First-principles data

BaGd2Te3 in C2/m, monoclinic by DFT (PBEsol) => magnetization M 0.00 μB per atom
CdSe in P6_3/mmc, hexagonal, started as C2/m by SCAN+rVV10 => calculated Eg (direct) 0.820 eV; vs expt.: CdSe (P63mc): band gap 1.7 eV (bulk)
Ta4Pd4AgAu3 in C2, monoclinic by r2SCAN meta-GGA => DOS within ~0.4 eV of EF 0.446 states/eV per atom
In3AsSb2 in P-3m1, trigonal, P3m1 order with 17% unlike pairs by DFT-LDA (remark: doubtful: a label or description may not fit the structure that was computed) => DOS within ~0.4 eV of EF 0.552 states/eV per atom
Te2O3F2 in P-1, triclinic, +3.6% uniaxial strain along [100] by PET-OMAD-S+D3(BJ) (machine-learned potential) => average volume per atom 13.6 Å³/atom
LaIrSn2 in Cmcm, orthorhombic by HISS => calculated band gap Eg 0.00 eV
Zr4MoGa in P4/mcc, tetragonal by r2SCAN meta-GGA => c33 163.2 GPa, c44 45.39 GPa, Voigt-Reuss-Hill Poisson ratio ν_VRH 0.365, polycrystalline longitudinal sound velocity 4.808 km s⁻¹, transverse wave speed cT in a polycrystalline solid 2.219 km s⁻¹, Debye temperature from elastic constants 271.1 K
CsUAuTe3 in Cmcm, orthorhombic, +1.2% biaxial strain in the (010) plane by SevenNet-0 (machine-learned potential) => average volume per atom 38.3 Å³/atom
La2Si2O7 in C2/m by DFT (PBEsol) => average electron effective mass 0.64 m_0
V4N in Pm-3m, cubic, -0.5% biaxial strain in the (110) plane by r2SCAN meta-GGA => calculated band gap Eg 0.00 eV
Ga3NBi2 in P4/mmm, tetragonal by DFT (PBEsol) => DOS within ~0.2 eV of EF 0.446 states/eV per atom
AsF3 in P6_3/mmc, hexagonal by PET-OMat-S (machine-learned potential) => average volume per atom 11.0 Å³/atom
UPd2Ga2 in I4/mmm by HSE06 hybrid DFT => magnetization M 0.00 μB per atom
PtSSe in P3m1, -1% uniaxial strain along [11-20] by r2SCAN+D3(BJ) => a-axis length 3.634 angstrom, unit-cell parameter c 20.93 angstrom, volumetric mass density 8.549 g/cc, mean NN distance 2.440 angstrom, shortest S–X distance (X in the first shell) 2.401 angstrom, longest S–neighbour distance in the first coordination sphere 2.420 angstrom
Ru3CuGa4 in R-3m, rhombohedral, at 12 GPa by r2SCAN meta-GGA => a-axis length 4.165 angstrom, unit-cell parameter c 20.32 angstrom, volumetric mass density 10.54 g/cc, mean NN distance 2.508 angstrom, shortest Ga–X distance (X in the first shell) 2.481 angstrom, longest Ga–neighbour distance in the first coordination sphere 2.932 angstrom
TiOsFeAl in F-43m, +2.4% biaxial strain in the (001) plane by OFR2 => average volume per atom 13.5 Å³/atom
Pb2OF2 in P4_2/nmc, tetragonal by DFT-LDA => average electron effective mass 0.51 m_0
Co2Ag2CuNi in C2/m, monoclinic by DFT (PBEsol) => magnetization M 0.63 μB per atom
CrMnPt4Al2 in P4mm, tetragonal by DFT (PBEsol) => average volume per atom 14.2 Å³/atom
NiCo3Ge3Si in R3, rhombohedral, -1.6% biaxial strain in the (10-10) plane by HSE06 hybrid DFT => calculated band gap Eg 0.00 eV
CaZn in Pm-3m, cubic by PET-OMAD-S (machine-learned potential) => incompressibility 37 GPa
ordered BeZnTe0.5S1.5 in Cm, monoclinic by rMS-RPBEl (remark: doubtful) => hole eff. mass (directional harmonic avg.) 0.357 m_0
KSrSiO3F in P-6m2, hexagonal by DFT (PBEsol) => volumetric mass density 2.913 g/cc, mean NN distance 1.965 angstrom, a-axis length 5.635 angstrom, unit-cell parameter c 4.599 angstrom, Si-site bond length averaged over the 3 nearest neighbours 1.578 angstrom
2H-LiTaSe2 in P63/mmc by optB88-vdW => hole eff. mass (directional harmonic avg.) 0.777 m_0, isotropic shear modulus μ (Hill approximation) 50.25 GPa, E_VRH 122.6 GPa, c11 159.0 GPa, c12 41.50 GPa